Relaxed structures from a DFT study of a free-standing (001) film of 6 cation layers cut from tetragonal (P42/nmc) ZrO2; indexed on a 3.6 × 3.6 × 5.2 Å cell, with 2 × (O replaced by NH) on each face per 26 Å² cell

They can include metastable forms, forms that only their symmetry keeps from distorting, and reference structures, such as a clean host or a free molecule. Many lattices were held, and may come from another functional. Learned potentials proposed many of the starting structures, and made any amorphous part.

A film (4 H, 4 N, 20 O and 12 Zr atoms), relaxed in r2SCAN+rVV10:
40
Lattice="5.0837 0 0 0 5.0837 0 0 0 31.5" pbc="T T F"
H 0.537 1.358 7.011
H 3.357 3.982 7.114
N 0.516 1.281 8.028
N 3.181 3.863 8.113
Zr 1.779 0.009 9.093
Zr 4.386 2.544 9.24
O 2.964 1.332 9.966
O 0.728 3.731 10.216
O 0.492 1.198 10.735
O 3.327 3.696 10.939
Zr 1.918 2.35 11.664
Zr 4.643 4.873 11.942
O 3.203 1.105 12.593
O 1.082 3.803 12.931
O 0.762 1.268 13.355
O 3.731 3.932 13.691
Zr 2.25 0.167 14.314
Zr 5.037 2.708 14.649
O 3.549 1.404 15.253
O 1.475 3.783 15.624
O 1.113 1.232 16.003
O 4.127 3.631 16.398
Zr 2.63 2.326 16.974
Zr 0.328 4.868 17.344
O 3.955 1.133 17.966
O 1.862 3.793 18.287
O 1.507 1.258 18.648
O 4.515 3.963 19.098
Zr 3.008 0.193 19.68
Zr 0.754 2.68 19.981
O 4.439 1.26 20.759
O 2.176 3.842 20.898
N 1.908 1.326 21.384
O 4.783 3.637 21.717
Zr 3.267 2.472 22.312
Zr 0.616 0.162 22.372
O 4.402 1.219 23.463
N 2.078 3.971 23.697
H 2.775 4.593 24.118
H 1.61 3.528 24.489
